compound, space group, theory, g(E_F) [per eV per atom]
Ta3PdCu, I4mm, DFT-r2SCAN, 0.55